DFT results

crystal; symmetry; case; method; remark; result
Al3P2As; Imm2; at 2 GPa; PBEsol; -; "lowest Γ-point phonon frequency excluding acoustic modes (imaginary reported as negative) 102.2 cm-1; average lattice thermal conductivity at 300 K 40.99 W/(m·K); isotopically pure lattice thermal conductivity κ_pure at 300 K, averaged over x, y and z 40.99 W/(m·K)"
rhombohedral strontium calcium sulfide SrCa₃S₄; R-3m; -; PBEsol; -; "lowest Γ-point phonon frequency excluding acoustic modes (imaginary reported as negative) 87.09 cm-1; average high-frequency dielectric constant 5.130; n_avg (long-wavelength limit, mean over directions) 2.265; double refraction (ne − no) 0.002"
hexagonal intermetallic BaCu₂Al₃; P6/mmm; -; PBEsol; without LO-TO splitting; top zone-centre optical mode 319 cm-1
tetragonal intermetallic Co₂HfGa; P4/mmm; -; HSE12; -; N(E) within ~0.4 eV of EF 0.278 states/eV per atom
cubic SrTiF₆ (strontium hexafluorotitanate); Fm-3m; -; PBEsol; -; static εr 5.8
monoclinic Br₆Ge₂Sn; C2/m; -; EV93; -; conduction-band effective mass 0.47 m_0
trigonal CdSe₃TeZn₃; P3m1; -; r2SCAN+D4; doubtful: it includes the strain energy of another functional's geometry; E_f -0.69 eV/atom
tetragonal ClINa₂; I-42d; -; r2SCAN; -; static εr 4.0
orthorhombic gallium aluminum antimonide GaAl₅Sb₆; C222; -; PET-OMAD-S (machine-learned potential); -; "Voigt–Reuss–Hill shear modulus 28.98 GPa; Hill Young's modulus EH 72.19 GPa; polycrystalline Poisson's ratio ν (Hill average) 0.246; empirically predicted hardness HV 4.376 GPa; longitudinal wave velocity of the polycrystalline aggregate 4.391 km/s; vt (polycrystal) 2.550 km/s"
RbPbSbCl6; P312; -; r2SCAN; -; E_f -1.41 eV/atom
hexagonal titanium zinc gallium germanide Ti₃ZnGa₃Ge₂; P-62m; on the lattice of Sc3ZnGa3Ge2; HSE12; -; calculated electronic band gap 0.00 eV
orthorhombic lanthanum lutetium sulfide LaLuS₃; Cmcm; -; r2SCAN; -; conduction-band effective mass 0.54 m_0
orthorhombic CdIn₂La₃Mg₃Sc₃; Imm2; -; r2SCAN; -; "N(E) within ~0.4 eV of EF 0.802 states/eV per atom; Γ-point frequency of the computational cell's topmost phonon branch 221.6 cm-1; mixing energy relative to MgLaScIn and MgLaScCd in the F-43m structure -2.883 meV per atom"
tetragonal intermetallic Zr₂AgCu; P4mm; -; PBEsol; -; E_f -0.13 eV/atom
trigonal barium strontium silver phosphide BaSrAg₂P₂; P-3m1; -; LDA (VWN); doubtful: the gap is so narrow that the bands may be crossed or inverted; calculated smallest direct gap 0.123 eV
RbZnAlBr6; P312; -; r2SCAN; -; calculated smallest direct gap 4.162 eV